First-principles data

CoCr2Se4 in C2/m, (100) facet, outermost layer Cr, subsurface Se, from the bulk band edges
functional: HSE06
electron affinity: 5.6 eV